Calculated properties

Sn$_3$Pd$_4$ScBa$_2$ (space group #115) by DFT (r2SCAN) -> real relative permittivity (n² − k²) at 633 nm -2.4, imaginary part of the dielectric constant at a wavelength of 633 nm 11
potassium hexafluoroplatinate (space group #164) by hybrid DFT (HSE06) -> calculated E$_g$ (direct) 4.87 eV, calculated E$_{gap}$ with SO coupling 4.67 eV, calculated direct gap E$_g$,dir with spin-orbit coupling included 4.67 eV
KPBr4 (space group P21/c) by r2SCAN+rVV10 -> K 3p electron count per atom (filled states) 6.0, VBM-referenced center of mass of the occupied K 3p partial DOS -12.69 eV, P 3p electron count per atom (filled states) 2.6, Br 4p electron count per atom (filled states) 5.3, VBM-referenced center of mass of the occupied Br 4p partial DOS -2.10 eV
HfCu$_2$Tl$_2$S$_4$ (space group #12) by DFT (r2SCAN) -> electron DOS mass m$_{de}$ 0.80 mₑ, conduction band effective density of states N$_c$ at 300 K 1.8e+19 cm⁻³, energy separation to the next conduction band 0.75 eV, m$_h$ 1.1 mₑ, hole density-of-states effective mass 2.3 mₑ, N$_v$ at 300 K 8.9e+19 cm⁻³
Sc2RhAl (space group P4/mmm) by DFT (r2SCAN) -> ρ × λ (worst axis) 14.2 ×10⁻¹⁶ Ω m²
Ra4CaS5 (space group R-3m) by r2SCAN+rVV10 -> volume per atom 33 A^3/atom
Fe$_2$Sr$_2$O$_5$ (space group #69) by r2SCAN+U -> spacing between the uppermost valence band and the next one of like spin 0.00 eV
Ga$_4$Pd$_3$La$_2$Ge (space group #115) by DFT (r2SCAN) -> La 5d electron count per atom (filled states) 2.0, centroid of the occupied La 5d PDOS (E$_F$ = 0) -2.39 eV, La 4f electron count per atom (filled states) 0.2, centroid of the occupied La 4f PDOS (E$_F$ = 0) -1.75 eV, Pd 4d electron count per atom (filled states) 9.2, centroid of the occupied Pd 4d PDOS (E$_F$ = 0) -3.39 eV
Cu3O2F2 (space group P21/c) by DFT (r2SCAN) -> second-order elastic constant C$_{11}$ 159 GPa, second-order elastic constant C$_{12}$ 75.5 GPa, second-order elastic constant C$_{13}$ 80.0 GPa, second-order elastic constant C$_{22}$ 123 GPa, second-order elastic constant C$_{23}$ 68.3 GPa, second-order elastic constant C$_{33}$ 137 GPa
Zn$_2$InO$_6$P (space group #15) by DFT (r2SCAN) -> calculated density 5.32 g/cm3
HfTiP2 (space group P-3m1) by DFT (r2SCAN) -> intensity reflection coefficient at 450 nm 44 %, intensity reflection coefficient at 550 nm 47 %, intensity reflection coefficient at 633 nm 54 %, intensity reflection coefficient at 650 nm 55 %
Ba2YbSeO6 (space group Fm-3m) by DFT (r2SCAN) -> shortest Se–O bond length 1.92 Å, shortest Yb–O bond length 2.22 Å, shortest Ba–O bond length 2.93 Å